AlCo3W2 (Cmmm, orthorhombic), fixed Ti2Co3Al cell
functional: OFR2
density of states within about 0.2 eV of the Fermi level: 0.459 states/eV per atom
spin polarisation near the Fermi level: 17.58 %
largest spin moment on one atom: 1.460 μB

RhCoAl2 (Fm-3m)
functional: DFT (LDA)
density of states within about 0.2 eV of the Fermi level: 0.379 states/eV per atom
mean Fermi velocity: 3.996 10⁵ m/s
shear modulus (Hill average): 103.8 GPa
Young's modulus (Hill average): 268.0 GPa
elastic constant C11: 312.7 GPa
elastic constant C12: 164.8 GPa

Zr3Rh2In3 (P-62m)
functional: MS2
density of states within about 0.2 eV of the Fermi level: 0.426 states/eV per atom

Pt3Ta4 (P6/mmm, hexagonal)
functional: DFT-PBEsol
density of states within about 0.2 eV of the Fermi level: 0.562 states/eV per atom
shear modulus (Hill average): 154.6 GPa
Young's modulus (Hill average): 389.3 GPa
elastic constant C11: 548.5 GPa
elastic constant C12: 157.8 GPa
elastic constant C13: 123.2 GPa